Simulation summary

Formula & Case & Method & Remark & Barrier for the same area of wall without the defect [eV] \\
\hline
vacant Al site at the (21$\bar{3}$0)-oriented 180° domain wall in w-AlN & an IDB* with a kink every 2½ cells, whose step moves those kinks, charge -3, one defect per 123 Å² of wall & r²SCAN on r²SCAN+rVV10 geometries & not checked against measurements & 1.519 \\